Task: estimate the r2SCAN result for hexagonal titanium molybdenum nitride (TiMoN$_{2}$) (P-6m2).
Answer: net spin moment 0.0 μ_B/atom

Q: What does r2SCAN give for garnet-type Ca$_{3}$In$_{2}$Si$_{3}$O$_{12}$?
A: The modulus of rigidity is 71 GPa and the tensile modulus is 183 GPa.

Task: estimate the r2SCAN result for Pd2CuGa (I4/mmm).
Answer: net spin moment 0.0 μ_B/atom

Q: What does r2SCAN give for rhombohedral LiAsF$_{6}$ (R-3)?
A: The E$_{ST}$(h⁺) is 1.86 eV, the hole polaron level above the VBM is 4.66 eV and the energy barrier for small-polaron hopping of holes is 0.20 eV.

Q: What does r2SCAN give for rhombohedral Ti$_{6}$VZn$_{3}$Ga$_{6}$Al$_{12}$ (R-3)?
A: The bulk modulus B is 111 GPa.

Task: estimate the vdW-DF-cx result for tetragonal LaBiOSe$_{2}$ (P4/nmm).
Answer: ΔE$_{f}$ -1.8 eV atom⁻¹

Task: estimate the r2SCAN+rVV10 result for the rhombohedral NaTa(BO$_{3}$)$_{2}$(0001) surface (R-3).
Answer: ionisation energy I at the semilocal level 5.89 eV and CBM depth below vacuum (semi-local functional) 1.36 eV

Task: estimate the r2SCAN+U result for a (10-11)-oriented surface of hexagonal calcium vanadium oxide (Ca$_{5}$V$_{3}$O$_{13}$) (P6$_{3}$/m) (on: anion).
Answer: H adsorption energy at an anion site -2.84 eV

Q: What does HSE06 with spin-orbit coupling where it matters, at 300 K give for Tl2GeO3 (C2/c) (carriers: electrons)?
A: The HSE06 electron DOS mass is 0.91 m_e.

Task: estimate the r2SCAN result for orthorhombic potassium lanthanum niobium oxide (KLaNb$_{4}$O$_{12}$) (Pmc2$_{1}$).
Answer: net spin moment 0.0 μ_B/atom

Task: estimate the r2SCAN result for a (011)-oriented surface of monoclinic strontium copper protactinium oxide (Sr$_{2}$CuPaO$_{6}$) (P2$_{1}$/c).
Answer: surface formation energy 1.1 J m⁻²

Q: What does r2SCAN give for Nb6Ni16Ge3As4 (R-3m)?
A: The ΔE$_{f}$ is -0.4 eV atom⁻¹.

Task: estimate the r2SCAN result for rhombohedral sodium copper phosphide (Na$_{3}$Cu$_{3}$P$_{2}$) (R-3m).
Answer: net spin moment 0.0 μ_B/atom

Q: What does r2SCAN give for orthorhombic calcium lutetium hafnium selenide (CaLu$_{2}$HfSe$_{6}$) (Cmcm)?
A: The ΔE$_{f}$ is -2.0 eV atom⁻¹.

Q: What does r2SCAN give for a (203)-oriented surface of tetragonal lithium gold oxide (LiAuO$_{2}$) (P4$_{2}$/mmc) (remark: may be polar)?
A: The surface formation energy is 1.3 J m⁻².

Task: estimate the r2SCAN result for CuTaO3 (C2/m).
Answer: bulk modulus B 62 GPa

Task: estimate the r2SCAN result for rhombohedral gadolinium titanium oxide (Gd$_{15}$TiO$_{24}$) (R-3).
Answer: density ρ 7.52 g/cm³, formation energy with respect to competing phases 25 meV per atom and cohesive energy (E$_{coh}$) 7.00 eV atom⁻¹

Task: estimate the r2SCAN result for tetragonal intermetallic FeCo$_{3}$Al$_{2}$ (P4/mmm).
Answer: modulus of rigidity 124 GPa and tensile modulus 306 GPa

When K2O (Fm-3m) is measured, the formation enthalpy is -361.5 kJ/mol (298 K).
Task: estimate the r2SCAN result for antifluorite K$_{2}$O.
Answer: ΔE$_{f}$ -1.2 eV atom⁻¹

Task: estimate the HSE06 result for orthorhombic Mg$_{2}$TeO$_{5}$ (Cmcm).
Answer: calculated direct band gap 4.31 eV, calculated SOC-corrected band gap 4.32 eV, density ρ 4.38 g/cm³ and formation energy with respect to competing phases 32 meV per atom

Task: estimate the r2SCAN result for monoclinic lithium nickel gallium oxide (LiNi$_{8}$Ga$_{3}$O$_{16}$) (C2).
Answer: maximum local magnetic moment 1.67 μB, saturation magnetic polarisation J$_{s}$ 0.09 T and energy gain of the FM state over the most stable alternative spin configuration -62 meV per magnetic atom

Q: What does r2SCAN+rVV10 give for the point defect Vac$_{\mathrm{V}}^{×}$ in orthorhombic V$_{2}$SiS$_{4}$ (Pnma)?
A: The total magnetic moment difference (cell with one vacancy minus perfect cell) is 3.39 μB.

Q: What does PBEsol give for triclinic CsZn4SbTe3O16 (#2)?
A: The ΔE$_{f}$ is -1.3 eV atom⁻¹.

Task: estimate the an optimally tuned hybrid with spin-orbit coupling result for monoclinic ZnGa$_{2}$GeAsP$_{3}$ (Cm).
Answer: calculated band gap 1.9 eV